Simulation summary

1. reaction H2* → 2 H* on Ru(0001) precovered with 1.9 dmpd per nm², 1.59 nm² cell, dmpd: 2,4-dimethylpentadienyl: r2SCAN+rVV10//rev-vdW-DF2 (remark: the same calculation in rev-vdW-DF2 missed its lab check on clean surfaces' barriers) ETS − E(separately adsorbed products) 0.79 eV, transition-state level on the energy profile, with the gas-phase reactant as zero -0.33 eV
2. CH3OH* → CH2OH* + H* on Rh(111) precovered with 9.9 CO/nm², A = 1.01 nm²: RPBE//rev-vdW-DF2 (remark: the barrier may be too high, as the path starts above the reactants' lowest state) ETS − E(separately adsorbed products) 0.18 eV, ΔETS relative to the clean surface (gas-phase reference for both) 0.49 eV
3. cleavage of HF* to F* + H* on Mo(110) with a preadsorbed O adlayer of areal density 10.7 nm⁻², A = 1.12 nm²: rev-vdW-DF2 (remark: this method missed its lab check on clean surfaces' barriers; the layer rearranges into a lower form than its reference; the layer has a lower arrangement that the search missed) ETS − E(separately adsorbed products) 1.94 eV
4. dissociation of adsorbed O2 into 2 O adatoms on Ir(111) at an acetylacetonate coverage of 1.9 nm⁻², 1.61 nm² cell, acac: acetylacetonate: RPBE//rev-vdW-DF2 (remark: the barrier may be too high, as the path starts above the reactants' lowest state; the top lies below the separated reactants or products) ETS − E(separately adsorbed products) 2.38 eV
5. the reaction SiH4* → SiH3* + H* on Si-terminated C54-TiSi2(111) precovered with 17.6 Ti per nm², 1.36 nm² cell: optB88-vdW//rev-vdW-DF2 (remark: the same calculation in rev-vdW-DF2 missed its lab check on clean surfaces' barriers; the program warned about an electronic state; an adsorbed state may be short-lived; the saddle is mainly another motion than the bond's breaking) ETS − E(separately adsorbed products) 2.45 eV
6. bond scission step SiI3* → SiI2* + I* on the Co/Si-terminated (100) facet of CoSi at an initial coverage of 7.7 O* per nm², A = 1.17 nm²: r2SCAN+rVV10//rev-vdW-DF2 (remark: the same calculation in rev-vdW-DF2 missed its lab check on clean surfaces' barriers; the surface itself rearranges; the energy of spin polarization is rev-vdW-DF2's; the layer rearranges into a lower form than its reference; the layer rearranges into a higher form than its reference, and a lower one may exist; the layer has a lower arrangement that the search missed; the saddle has no imaginary mode on a rigid slab; the slab's lower magnetic state isn't used) ETS − E(separately adsorbed products) 0.98 eV
7. the reaction Ni(CH2CHCH2)(Cp)* → Ni(cyclo[CCHCHCHCH])(CH2CHCH2)* + H* on Al/Ni-terminated NiAl(110) precovered with 12.8 Al per nm², 0.94 nm² cell: r2SCAN+rVV10//rev-vdW-DF2 (remark: the same calculation in rev-vdW-DF2 missed its lab check on clean surfaces' barriers; the surface itself rearranges; an adsorbed state may be short-lived) ETS − E(separately adsorbed products) 2.27 eV
8. dissociation of SiI4* into SiI3* and I* on the Si-terminated (112) surface of tetragonal MoSi2 precovered with 7.3 Si/nm², A = 1.24 nm²: r2SCAN+rVV10//rev-vdW-DF2 (remark: the same calculation in rev-vdW-DF2 missed its lab check on clean surfaces' barriers; the surface itself rearranges; the layer rearranges into a lower form than its reference; the search may have missed a lower arrangement of the layer) ETS − E(separately adsorbed products) 2.12 eV
9. the reaction Si2Cl6* → SiCl2SiCl3* + Cl* on Si-terminated CoSi2(111) precovered with 2.0 Co(Cp) per nm², 1.49 nm² cell: RPBE//rev-vdW-DF2 (remark: the barrier may be too low, as DFT didn't follow the whole path) ETS − E(separately adsorbed products) 1.22 eV, transition-state level on the energy profile, with the gas-phase reactant as zero 1.43 eV
10. reaction ScBr* → Sc* + Br* on Al/Sc-terminated Al3Sc(111) precovered with 12.1 N per nm², A = 1.16 nm²: rev-vdW-DF2 (remark: this method missed its lab check on clean surfaces' barriers; the surface itself rearranges; the layer rearranges into a higher form than its reference, and a lower one may exist; the layer rearranges into a lower form than its reference; an adsorbed state may be short-lived; the layer has a lower arrangement that the search missed; the barrier may be too high, as the path starts above the reactants' lowest state; the saddle has no imaginary mode on a rigid slab; may include a further rebuilding of the surface) ETS − E(separately adsorbed products) 0.64 eV